DFT results

DFT-r2SCAN predicts that CrB-type YCo has a logarithmic volume derivative of the magnetic moment of 1.14 and an incompressibility K of 67.8 GPa. DFT-r2SCAN predicts that Ti<sub>2</sub>Co<sub>2</sub>Sn (R-3m) has a logarithmic volume derivative of the magnetic moment of 2.18 and an incompressibility K of 136 GPa. DFT-r2SCAN predicts that YTiS<sub>3</sub> (Pnma) has a logarithmic volume derivative of the magnetic moment of 0.28 and an incompressibility K of 84.8 GPa. DFT-r2SCAN predicts that Y2FeIr2 (Immm) has a logarithmic volume derivative of the magnetic moment of 0.51 and an incompressibility K of 133 GPa. DFT-r2SCAN gives CoIr<sub>2</sub>Te<sub>6</sub> (C2/m) a logarithmic volume derivative of the magnetic moment of 4.98 and an incompressibility K of 77.2 GPa. DFT-r2SCAN gives Ti<sub>4</sub>CoCu (P4/mmm) a logarithmic volume derivative of the magnetic moment of 2.21 and an incompressibility K of 137 GPa. DFT-r2SCAN predicts that Sc<sub>3</sub>Co<sub>7</sub>Zn<sub>2</sub> (R-3m) has a logarithmic volume derivative of the magnetic moment of 0.97 and an incompressibility K of 135 GPa. DFT-r2SCAN predicts that Ta<sub>3</sub>VW<sub>2</sub> (P4/mmm) has a logarithmic volume derivative of the magnetic moment of 5.57 and an incompressibility K of 197 GPa. r2SCAN+U predicts that MnIn<sub>2</sub>TiO<sub>6</sub> (R3) has a logarithmic volume derivative of the magnetic moment of 0.00 and an incompressibility K of 164 GPa. DFT-r2SCAN gives VMnRuAl (F-43m) a logarithmic volume derivative of the magnetic moment of 4.36 and an incompressibility K of 161 GPa. DFT-r2SCAN gives V<sub>3</sub>Cr<sub>3</sub>B<sub>8</sub> (Pmm2) a logarithmic volume derivative of the magnetic moment of 5.90 and an incompressibility K of 271 GPa. r2SCAN+rVV10 gives InCr3VTe8 (R3m) a logarithmic volume derivative of the magnetic moment of 0.56 and an incompressibility K of 42.5 GPa. DFT-r2SCAN predicts that ordered FeRh<sub>2</sub>In<sub>0.5</sub>Al<sub>0.5</sub> (P4/mmm) has a logarithmic volume derivative of the magnetic moment of 0.39 and an incompressibility K of 202 GPa. DFT-r2SCAN predicts that La<sub>2</sub>Co<sub>2</sub>Si<sub>2</sub>C (C2/m) has a logarithmic volume derivative of the magnetic moment of 5.24 and an incompressibility K of 92.3 GPa. DFT-r2SCAN gives Ti<sub>2</sub>MnPd<sub>9</sub> (P4/mmm) a logarithmic volume derivative of the magnetic moment of 0.21 and an incompressibility K of 181 GPa. r2SCAN+rVV10 predicts that SnVS<sub>3</sub> (Pnma) has a logarithmic volume derivative of the magnetic moment of 0.08 and an incompressibility K of 38.9 GPa. DFT-r2SCAN predicts that CrCoRuGe (F-43m) has a logarithmic volume derivative of the magnetic moment of 1.01 and an incompressibility K of 224 GPa. DFT-r2SCAN predicts that ZrMn<sub>4</sub>Al (F-43m) has a logarithmic volume derivative of the magnetic moment of 2.17 and an incompressibility K of 49.6 GPa. DFT-r2SCAN gives Y2Fe7 (R-3m) a logarithmic volume derivative of the magnetic moment of 0.73 and an incompressibility K of 109 GPa. DFT-r2SCAN gives MgTiIn<sub>2</sub> (P4/mmm) a logarithmic volume derivative of the magnetic moment of 2.38 and an incompressibility K of 66.7 GPa. DFT-r2SCAN predicts that Gd4IrCd (F-43m) has a logarithmic volume derivative of the magnetic moment of 0.09 and an incompressibility K of 61.2 GPa. DFT-r2SCAN gives TiTa<sub>2</sub>Se<sub>4</sub> (C2/m) a logarithmic volume derivative of the magnetic moment of 1.10 and an incompressibility K of 92.3 GPa. DFT-r2SCAN gives La<sub>2</sub>Y (P-3m1) a logarithmic volume derivative of the magnetic moment of 1.74 and an incompressibility K of 26.2 GPa. DFT-r2SCAN gives V<sub>2</sub>NiIr<sub>9</sub> (P4/mmm) a logarithmic volume derivative of the magnetic moment of 9.57 and an incompressibility K of 335 GPa.